DFT results

At the mBJ level, ScInAlN3 (I4mm) shows a hole effective mass (harmonic mean over directions) of 0.733 m₀. At the DFT-r2SCAN level, LaSbSc2O6 (R32) shows a m_e* of 0.47 m₀.